First-principles data

r2SCAN+rVV10 gives a-Si-Te-Ge (39 at.% Te and 21 at.% Ge, balance Si) (remark: a learned potential made the glass; this method failed its lab check; its conductivities tend to be low) a Allen-Feldman thermal conductivity (600 K) of 0.166 W/(m K).
r2SCAN+rVV10 predicts that amorphous lanthanum hafnium tantalum oxide (La0.61Hf0.34Ta0.05O1.72) (remark: a learned potential made the glass; this method failed its lab check; its conductivities tend to be low) has a Allen-Feldman thermal conductivity (600 K) of 0.861 W/(m K).
r2SCAN+rVV10 predicts that a-AlZrON (32.3 at.% Al, 10.2 at.% Zr, 34.5 at.% O and 23 at.% N) (remark: a learned potential made the glass; this method failed its lab check; its conductivities tend to be low) has a Allen-Feldman thermal conductivity (100 K) of 0.464 W/(m K), a Allen-Feldman thermal conductivity (150 K) of 0.721 W/(m K), a Allen-Feldman thermal conductivity (200 K) of 0.919 W/(m K), a Allen-Feldman thermal conductivity (250 K) of 1.07 W/(m K), a Allen-Feldman thermal conductivity (400 K) of 1.31 W/(m K) and a Allen-Feldman thermal conductivity (500 K) of 1.39 W/(m K).
r2SCAN+rVV10 predicts that amorphous yttrium zirconium hafnium oxide (Y0.41Zr0.38Hf0.21O1.795) (remark: a learned potential made the glass; this method failed its lab check; its conductivities tend to be low) has a Allen-Feldman thermal conductivity (600 K) of 1.05 W/(m K).
r2SCAN+rVV10 gives amorphous B41Al40Si19 oxide (remark: a learned potential made the glass; this method failed its lab check; its conductivities tend to be low) a Allen-Feldman thermal conductivity (100 K) of 0.405 W/(m K), a Allen-Feldman thermal conductivity (150 K) of 0.582 W/(m K), a Allen-Feldman thermal conductivity (200 K) of 0.711 W/(m K), a Allen-Feldman thermal conductivity (250 K) of 0.806 W/(m K), a Allen-Feldman thermal conductivity (400 K) of 0.976 W/(m K) and a Allen-Feldman thermal conductivity (500 K) of 1.04 W/(m K).
r2SCAN+rVV10 predicts that a-AlSiON (24.3 at.% Al, 16.2 at.% Si, 41.1 at.% O and 18.5 at.% N) (remark: a learned potential made the glass; this method failed its lab check; its conductivities tend to be low) has a Allen-Feldman thermal conductivity (600 K) of 1.63 W/(m K).
r2SCAN+rVV10 predicts that a-B0.857C0.143:H (9 at.% H, 2.095 g/cm3) (remark: a learned potential made the glass; this method failed its lab check; its conductivities tend to be low) has a Allen-Feldman thermal conductivity (100 K) of 0.406 W/(m K), a Allen-Feldman thermal conductivity (150 K) of 0.696 W/(m K), a Allen-Feldman thermal conductivity (200 K) of 0.951 W/(m K), a Allen-Feldman thermal conductivity (250 K) of 1.16 W/(m K), a Allen-Feldman thermal conductivity (400 K) of 1.53 W/(m K) and a Allen-Feldman thermal conductivity (500 K) of 1.66 W/(m K).
r2SCAN+rVV10 gives a-ZrSiLaON (19.8 at.% Zr, 13.3 at.% Si, 2.9 at.% La, 50.5 at.% O and 13.4 at.% N) (remark: a learned potential made the glass; this method failed its lab check; its conductivities tend to be low) a Allen-Feldman thermal conductivity (600 K) of 1.00 W/(m K).
r2SCAN+rVV10 gives amorphous Hf50La34Al16 oxynitride with 21% N (remark: a learned potential made the glass; this method failed its lab check; its conductivities tend to be low) a Allen-Feldman thermal conductivity (600 K) of 0.865 W/(m K).
r2SCAN+rVV10 predicts that a-Se-Sb (48 at.% Sb, balance Se) (remark: a learned potential made the glass; this method failed its lab check; its conductivities tend to be low) has a Allen-Feldman thermal conductivity (600 K) of 0.172 W/(m K).
r2SCAN+rVV10 gives amorphous Ti82Bi18 oxide (remark: a learned potential made the glass; this method failed its lab check; its conductivities tend to be low) a Allen-Feldman thermal conductivity (600 K) of 1.20 W/(m K).
r2SCAN+rVV10 predicts that a-SiYON (36.2 at.% Si, 4 at.% Y, 22.1 at.% O and 37.6 at.% N) (remark: a learned potential made the glass; this method failed its lab check; its conductivities tend to be low) has a Allen-Feldman thermal conductivity (100 K) of 0.410 W/(m K), a Allen-Feldman thermal conductivity (150 K) of 0.638 W/(m K), a Allen-Feldman thermal conductivity (200 K) of 0.811 W/(m K), a Allen-Feldman thermal conductivity (250 K) of 0.942 W/(m K), a Allen-Feldman thermal conductivity (400 K) of 1.18 W/(m K) and a Allen-Feldman thermal conductivity (500 K) of 1.26 W/(m K).
r2SCAN+rVV10 predicts that amorphous lanthanum hafnium oxide (La0.83Hf0.17O1.585) (remark: a learned potential made the glass; this method failed its lab check; its conductivities tend to be low) has a Allen-Feldman thermal conductivity (600 K) of 0.839 W/(m K).
r2SCAN+rVV10 predicts that amorphous tin germanium tungsten oxide (Sn0.52Ge0.28W0.2O2.2) (remark: a learned potential made the glass; this method failed its lab check; its conductivities tend to be low) has a Allen-Feldman thermal conductivity (600 K) of 0.690 W/(m K).
r2SCAN+rVV10 gives amorphous lanthanum tantalum hafnium oxide (La0.85Ta0.09Hf0.06O1.62) (remark: a learned potential made the glass; this method failed its lab check; its conductivities tend to be low) a Allen-Feldman thermal conductivity (600 K) of 0.774 W/(m K).
r2SCAN+rVV10 predicts that a-Si:H (7.1 at.% H, 2.4 g/cm3) (remark: a learned potential made the glass; this method failed its lab check; its conductivities tend to be low) has a Allen-Feldman thermal conductivity (600 K) of 0.783 W/(m K).
r2SCAN+rVV10 predicts that a-Te-Ge-Si-Se (29 at.% Ge, 24 at.% Si and 16 at.% Se, balance Te) (remark: a learned potential made the glass; this method failed its lab check; its conductivities tend to be low) has a Allen-Feldman thermal conductivity (100 K) of 0.147 W/(m K), a Allen-Feldman thermal conductivity (150 K) of 0.156 W/(m K), a Allen-Feldman thermal conductivity (200 K) of 0.160 W/(m K), a Allen-Feldman thermal conductivity (250 K) of 0.162 W/(m K), a Allen-Feldman thermal conductivity (400 K) of 0.165 W/(m K) and a Allen-Feldman thermal conductivity (500 K) of 0.165 W/(m K).
r2SCAN+rVV10 predicts that amorphous indium aluminum silicon tin oxide (In0.68Al0.2Si0.06Sn0.06O1.56) (remark: a learned potential made the glass; this method failed its lab check; its conductivities tend to be low) has a Allen-Feldman thermal conductivity (100 K) of 0.407 W/(m K), a Allen-Feldman thermal conductivity (150 K) of 0.543 W/(m K), a Allen-Feldman thermal conductivity (200 K) of 0.639 W/(m K), a Allen-Feldman thermal conductivity (250 K) of 0.705 W/(m K), a Allen-Feldman thermal conductivity (400 K) of 0.808 W/(m K) and a Allen-Feldman thermal conductivity (500 K) of 0.838 W/(m K).
r2SCAN+rVV10 predicts that amorphous Si77P23 oxide (remark: a learned potential made the glass; this method failed its lab check; its conductivities tend to be low) has a Allen-Feldman thermal conductivity (600 K) of 1.06 W/(m K).
r2SCAN+rVV10 predicts that amorphous Ge7S55Te38 (remark: a learned potential made the glass; this method failed its lab check; its conductivities tend to be low) has a Allen-Feldman thermal conductivity (100 K) of 0.131 W/(m K), a Allen-Feldman thermal conductivity (150 K) of 0.138 W/(m K), a Allen-Feldman thermal conductivity (200 K) of 0.141 W/(m K), a Allen-Feldman thermal conductivity (250 K) of 0.143 W/(m K), a Allen-Feldman thermal conductivity (400 K) of 0.145 W/(m K) and a Allen-Feldman thermal conductivity (500 K) of 0.145 W/(m K).
r2SCAN+rVV10 predicts that a-AsSe2S2 (remark: a learned potential made the glass; this method failed its lab check; its conductivities tend to be low) has a Allen-Feldman thermal conductivity (600 K) of 0.136 W/(m K).
r2SCAN+rVV10 gives a-IZO (In:Zn = 50:50) (remark: a learned potential made the glass; this method failed its lab check; its conductivities tend to be low) a Allen-Feldman thermal conductivity (600 K) of 0.892 W/(m K).
r2SCAN+rVV10 gives a-ITZO (Sn:Zn:In = 58:23:19) (remark: a learned potential made the glass; this method failed its lab check; its conductivities tend to be low) a Allen-Feldman thermal conductivity (600 K) of 0.897 W/(m K).
r2SCAN+rVV10 gives amorphous zinc indium silicon oxide (Zn0.56In0.24Si0.2O1.32) (remark: a learned potential made the glass; this method failed its lab check; its conductivities tend to be low) a Allen-Feldman thermal conductivity (100 K) of 0.418 W/(m K), a Allen-Feldman thermal conductivity (150 K) of 0.530 W/(m K), a Allen-Feldman thermal conductivity (200 K) of 0.602 W/(m K), a Allen-Feldman thermal conductivity (250 K) of 0.651 W/(m K), a Allen-Feldman thermal conductivity (400 K) of 0.727 W/(m K) and a Allen-Feldman thermal conductivity (500 K) of 0.751 W/(m K).